Simulation summary

When SrTiSn₃ [P6₃/mmc] is calculated with DFT (r2SCAN), the formation enthalpy is -0.45 eV/atom.

When a sheet of RhTeBr [P21/m] (2 layers) is calculated with rVV10, the CBM depth below vacuum is 5.60 eV.

We ran MS1 on Co substituting for Pd in PdZn7 [Fm-3m] (1 in 4) (remark: doubtful: it includes the strain energy of another functional's geometry) and found that its ΔE_sub is 1.19 eV.

When a (100)-oriented slab of Na₄InBr₅ (parent-cubic {310} orientation, with a thickness of about 14 Å) is calculated with hybrid DFT (HSE06), the calculated minimum vertical band gap is 2.998 eV.

We ran DFT (r2SCAN) on V_{Zn}× in ZnInGeN₃ [P2₁] (relative to the pure elements, supercell of 36 atoms) and found that its formation energy E_f is 4.97 eV.

We ran r²SCAN+rVV10 on the (001) surface plane of CrSbS₃ [Pnma] (18.8 Å thick layer) and found that its CBM depth below vacuum is 4.38 eV.

We ran MACE-MPA-0 (machine-learned potential) on BaCu₂Te₂ [Pnma] and found that its volume per atom is 26.5 A^3/atom.

We ran DFT (r2SCAN) on a neutral Y vacancy (site 1 of 2) in CaY2ZrP4 [P2/m] (32-atom cell) and found that its density of electronic states g(E) within roughly 0.4 eV on either side of the Fermi level is 0.323 states/eV per atom.

We ran DFT-PBEsol on Sr2ScBiO6 [R-3] and found that its lowest ω_opt(Γ) (< 0 if imaginary) is -41.36 1/cm.

When Sr_{Y} (18-fold site) in Y₂Pd₅Cu₅ [Pmmm] (1 out of 4) is calculated with hybrid DFT (HSE06) (remark: doubtful: it includes the strain energy of another functional's geometry), the ΔE_sub is 0.97 eV.

When the (10-10) surface plane of β-Cr₂N (4.1 Å thick layer) is calculated with DFT (r2SCAN), the specific surface energy is 2.75 J/m2.

We ran rSCAN on Bi substituting for Si in Mg2SiO4 [P-3m1] (1 in 6) (remark: doubtful: it includes the strain energy of another functional's geometry) and found that its ΔE_sub is 8.26 eV.

When Zn_{Pd} in Rh₇Pd [Fm-3m] (1 out of 4) is calculated with MS-B86bl (remark: doubtful: it includes the strain energy of another functional's geometry), the ΔE_sub is -0.78 eV.

We ran rVV10 on Pd₄Se₂Te₃S₃ [P1] and found that its volume per atom is 22.1 A^3/atom.

We ran DFT (r2SCAN) on the (100) surface of Ga5P2Sb3 [Imm2] (8.3 Å film) and found that its ionization energy is 5.07 eV.

When V_{Te}× in Hg₂STe [I-42d] (supercell size: 32 atoms) is calculated with hybrid DFT (HSE06), the calculated largest spacing between adjacent energy levels near the Fermi level is 0.912 eV and the calculated HOMO-LUMO gap is 0.912 eV.